DFT results

At the rev-vdW-DF2//r2SCAN+rVV10 level, the reaction Si-N-H* + AlCl3 → Si-N-AlCl2* + HCl (next cycle's ligand exchange; following N-H* + SiCl4 → N-SiCl3* + HCl and then N-SiCl3* + NH3 → N-SiCl2(NH2)* + HCl and then N-SiCl2(NH2)* + NH3 → N-SiCl(NH2)2* + HCl and then N-SiCl(NH2)2* + NH3 → N-Si(NH2)3* + HCl; the grafted Si is bonded to one NH of the surface) on β-Si3N4(0001) surface with 6.0 NH2/nm² and 6.0 NH/nm² (periodic cell with a 1.50 nm² cross section) (remark: not checked against measurements) shows an adsorption energy E_ads of the reactant (negative = exothermic) of -2.31 eV, an energy of reaction ΔEr (reactants and products both separated) of -1.21 eV, a pre-desorption reaction energy E_rxn (vs. separated reactants) of -1.58 eV and a desorption energy of the gaseous byproduct of 0.37 eV. According to r2SCAN+rVV10//rev-vdW-DF2, the cleavage of one H atom from adsorbed CH3CCHCCH to form CH2CCHCCH* and H* on the Sc/Si termination of ScSi(010) (axes chosen so that c < a < b) (remark: the same calculation in rev-vdW-DF2 missed its lab check) has an intrinsic activation energy of the surface step, from the adsorbed reactant of 0.84 eV. According to LAK with a full core hole on r2SCAN geometries, an O atom (neighbours Zn at 2.05 Å (which has 4 O), In at 2.08 Å (5 O), In at 2.13 Å (5 O), Zn at 2.21 Å (4 O); 2.48 Å from the defect) at an O vacancy (charge +2; the missing O was bonded to 2 In and 1 Zn; nearest metals Zn at 2.2 Å, In at 2.3 Å, In at 2.4 Å, Zn at 2.7 Å and In at 3.0 Å) in amorphous In-Ga-Zn oxide (In:Ga:Zn = 3:1:2) (1 eV broadening, energy scale calibrated to ZnO's measured peak) (remark: not checked against measurements; a learned potential made the glass; includes a lasting rearrangement of the glass) has a σ_peak (O K-edge absorption, 1st of 3 peaks) of 1.06 Mb, an O K-edge XAS peak cross-section (peak 2 of 3) of 0.69 Mb and a σ_peak (O K-edge XAS, peak 3 of 3) of 0.68 Mb. According to DD-PBE0 on HSE06 geometries, C on Si's site next to Ti on Si's site in 4H-SiC [P63mc] (4H polytype, charge -1, spin 1/2, on the quasi-cubic site of Si and the quasi-cubic site of Si, about C1 symmetry, nucleus: Si with 4 C at 1.84 to 1.91 Å, 3.01 Å from the atom with the most spin) (remark: rough, as it's sensitive to the k-mesh; the isotropic part lacks core polarization) has a ²⁹Si Fermi contact term of -14.3 MHz and an axial component b of the ²⁹Si hyperfine tensor (A∥ = a + 2b) of 0.20 MHz. According to B2GP-PLYP-D3(BJ)//ωB97X-D3(BJ), the gas-phase dissociation Cr(CO)5(NCMe) → Cr(CO)5 + MeCN (NCMe: acetonitrile) (remark: not checked against measurements) has an energy required to break the bond at T = 0 K of 1.56 eV. According to harmonic transition-state theory on rev-vdW-DF2, the reaction Ni(CH3C(CH2)CH3)Cl* → NiCl* + CH3C(CH2)CH3* on Al-terminated Ni2Al3(10-11) (remark: this method missed its lab check on barriers) has a log10(kf/s⁻¹) at 200 °C of 6.5, a log10(kf/s⁻¹) at 300 °C of 7.8, a log10(kf/s⁻¹) at 400 °C of 8.8 and a log10 of the reverse rate constant in s⁻¹ at 300 °C, per site at unit coverages of 4.6. According to LAK on r2SCAN geometries, the O atom (of those within 4 Å) whose 1s level changes most at an O vacancy (charge +2) in amorphous 1:1:2 indium-gallium-zinc oxide (remark: such values missed their lab check; a learned potential made the glass; some sites aren't minima in HSE06; most sites include a lasting rearrangement of the glass) has a mean absolute nuclear quadrupole coupling constant C_Q of oxygen-17 across 35 sites of 3.17 MHz, a lowest absolute value of C_Q(¹⁷O) across 35 sites of 1.43 MHz, a largest absolute ¹⁷O quadrupole coupling constant C_Q among 35 sites of 6.03 MHz, a 1σ width of the distribution of oxygen-17 quadrupolar coupling (C_Q) magnitudes over 35 sites of 1.17 MHz, an unsigned ¹⁷O QCC (C_Q), avg. of the 3 O(1 Ga, 2 Zn) sites of 4.19 MHz and an unsigned ¹⁷O QCC (C_Q), avg. of the 5 O(1 Ga, 3 Zn) sites of 2.48 MHz. At the r2SCAN ΔSCF level, a Ga atom (with a share of the trapped electrons; neighbours O at 1.84, 1.85 and 1.86 Å; nearest metal Ga at 2.43 Å; 1.61 Å from the defect) at an O vacancy (charge 0; the missing O was bonded to 2 Ga and 1 Zn; nearest metals Ga at 1.5 Å, Ga at 1.6 Å, Zn at 2.4 Å, Ga at 3.3 Å and Zn at 3.5 Å) in amorphous 1:3:6 indium-gallium-zinc oxide (remark: not checked against measurements; a learned potential made the glass) shows a Ga 2p core-level shift (CLS) from the mean Ga binding energy in the pristine film of -0.59 eV. According to ωB97X-D3(BJ), gaseous CoCp(py) (name: (cyclopentadienyl)(pyridine)cobalt) has a zero-point energy of 4.765 eV. According to r2SCAN ΔSCF on r2SCAN+rVV10 geometries, a Si atom (bonded to C and 3 Cl, and to O of the surface) of intact adsorbed SiMeCl3 on HfO2 (amorphous, 6.7 surface OH per nm²) (surface concentration Γ = 0.84 nm⁻²) (remark: its lab check passed, but had no case like this; one small patch, and a learned potential made the glass; at best metastable, as a reacted form is lower; a bond of the surface opens) has a Si 2p3/2 BE (vs. E_vac of the adsorbate-free surface, one-point calibration to experiment) of 107.19 eV. According to optB88-vdW//rev-vdW-DF2, the TiSi2(111) surface reaction Ti(CH3)Cl3* → Ti(CH3)Cl2* + Cl* (C54 structure, Si-terminated slab, 5.9 at./nm² of preadsorbed I) (simulation cell of 1.36 nm² in the surface plane) (remark: the same calculation in rev-vdW-DF2 missed its lab check on clean surfaces' barriers; the layer has a lower arrangement that the search missed; it binds differently on the clean surface) has a change in transition-state energy from the clean surface, with both energies relative to the gas of 0.10 eV. According to DFT (r2SCAN), the Te-C pair (Te_As–C_As) in cubic AlAs (charge 0, Cs symmetry, local vibrational mode: the 7th highest of 13 found about its light atoms, mostly of atoms other than the defect's C, in a phonon gap) (remark: further local modes may be missing) has a proportion of the vibrational mode's kinetic energy carried by an Al neighbour 2.03 Å away from the C of the defect (greatest share of 3 such neighbours) of 0.19, a KE(Al)/KE(mode) for Al at 2.03 Å from defect C (2nd highest ratio of 3 such atoms) of 0.18, a proportion of the vibrational mode's kinetic energy carried by an Al neighbour 2.03 Å away from the C of the defect (3rd greatest share of 3 such neighbours) of 0.14 and a fraction of the mode's kinetic energy on one Al atom 2.00 Å from the defect C atom of 0.05. At the optB88-vdW//rev-vdW-DF2 level, RuCl2(CO)2 on the Al/Ru-terminated (110) surface of RuAl (remark: the same calculation in rev-vdW-DF2 missed its lab check) shows a ΔE_form, energy zero set by solid Ru and CH4, H2O, HCl and H2 gases of -0.24 eV. At the DFT (r2SCAN) level, a Ga atom (bonded to 5 O at 1.90 to 1.98 Å) in a-In-Ga-O (cation ratio In:Ga = 1:5) (defect-free quenched configuration #5) (remark: such values missed their lab check; a learned potential made the glass) shows a quadrupole interaction constant C_Q of the ⁷¹Ga nucleus of -12.1 MHz and a quadrupolar asymmetry parameter ηQ of 0.61. At the r2SCAN+rVV10 level, the band of the antisymmetric C-H stretch of CH3 bonded to Si (2 modes per cell) at the reacting site before the step SiMe3* → SiMe2* + Me* (earlier: SiMe3(NMe2) dissociates at its bond to NMe2) on bare ruthenium (0001) substrate (lateral cell size 1.0 nm²) (remark: such values missed their lab check in r2SCAN+rVV10) shows a lowest harmonic frequency in the band of 3079 cm-1 and a harmonic vibrational frequency of the band's highest mode of 3106 cm-1. At the rev-vdW-DF2 level, the band of the Mo-O stretch of O bonded to Mo and two Ti (mixed with the symmetric Mo-O stretch of O bonded to Mo and Ti; one mode per cell) at the reacting site after the step MoO2Cl* → MoO2* + Cl* (earlier: MoO2Cl2 dissociates at its bond to Cl) on bare anatase TiO2(101) (1.2 nm² cell) (remark: the product may have lower forms) shows a mean length of the bonds involved in the stretch of 1.874 Å. At the RPBE level, Bi at the coincidence interface of Cu(111) with Ti(0001) (one solute atom per 0.66 nm², matched at 4:3 surface cells, rotated by 30°, Ti strained by -0.6% and -0.6%) (remark: not checked against measurements; an idealized interface, with no sites tried inside the Ti) shows a minimum segregation energy over all sites, relative to a substitutional site in bulk Cu (negative if bound) of -0.42 eV. At the PBEsol on HSE06 geometries level, Au on the Ga site (Au_Ga) in monoclinic Ga2O3 (charge +1, spin 1/2, on the Ga site with 6 O at a mean 2.00 Å, about C1 symmetry, nucleus: O with 2 Ga at 1.84 to 1.93 Å and 1 Au at 2.18 Å, 2.18 Å from the atom with the most spin) shows a ¹⁷O isotropic hyperfine coupling constant of -75.1 MHz, an anisotropic ¹⁷O hyperfine coupling constant b (A∥ = a + 2b) of -41.3 MHz, a ¹⁷O quadrupole coupling constant of 6.19 MHz and a spin density integrated over the atom's Voronoi cell of 0.261 electrons. At the BEEF-vdW on rescaled rev-vdW-DF2 geometries level, Zr substituting for one Co atom at a depth of 4.3 Å in Co/Si-terminated CoSi(100) (remark: the same calculation in rev-vdW-DF2 missed its lab check on pure metals; the clean slab may be magnetic) shows a substitution energy of Zr for Co relative to solid Zr and ferromagnetic bulk Co of 2.89 eV. At the LAK on r2SCAN geometries level, a Zn atom (neighbours O at 1.99, 2.05, 2.06 and 2.07 Å; H at 1.82 Å; nearest metal Zn at 2.89 Å; 1.82 Å from the defect) at interstitial H (charge -1; as H on metal; nearest metals Zn at 1.8 Å, In at 2.0 Å, Zn at 2.8 Å, Zn at 3.0 Å and In at 3.0 Å) in a-In-Zn-O (cation ratio In:Zn = 1:2) (remark: such values missed their lab check; a learned potential made the glass; usually not the lowest form at this charge) shows a ⁶⁷Zn NMR quadrupolar coupling parameter C_Q of 11.5 MHz and a quadrupolar asymmetry parameter ηQ of 0.67. According to BEEF-vdW on rescaled rev-vdW-DF2 geometries, subsurface interstitial S in stepped Mo(321) (S coverage of 1.8 atoms/nm², most favorable site 2.15 to 4.3 Å beneath the surface) (remark: the same calculation in rev-vdW-DF2 missed its lab check on pure metals; metastable, as a structure with a displaced host atom lies over 1 eV lower) has a S absorption energy relative to H2S(g) − H2(g) (negative if exothermic) of 3.59 eV and an energy relative to the S adatom of 6.33 eV. At the DFT (r2SCAN) level, rhombohedral (R3m) InGaZnO4 in which 4% of the Zn is replaced by Hf ([Hf] = 4.9×10²⁰ cm⁻³) (layered Ga/Zn ordering, periodically repeated neutral impurities, r2SCAN lattice of the pure host crystal, spin-orbit coupling not included) (remark: not checked against measurements) shows an electron–dopant scattering potential (rms matrix element × cell volume) for states 0.50 Å⁻¹ apart and 0.80 eV from the band edge of 61 eV Å³. According to DFT (r2SCAN), an O atom (bonded to 2 In and 1 Ga at 1.85 to 2.16 Å) in amorphous In-Ga oxide (In:Ga = 2:1) (defect-free, quenched sample 6) (remark: such values missed their lab check; a learned potential made the glass) has a ¹⁷O C_Q of 4.70 MHz and a quadrupolar asymmetry parameter ηQ of 0.47. At the B2GP-PLYP-D3(BJ)//ωB97X-D3(BJ) level, the gas-phase dissociative ionization e⁻ + PMe2(SiMe3) → PMe2 + SiMe3⁺ + 2 e⁻ (remark: not checked against measurements) shows a minimum energy thermochemically required for the reaction at 0 K of 9.19 eV.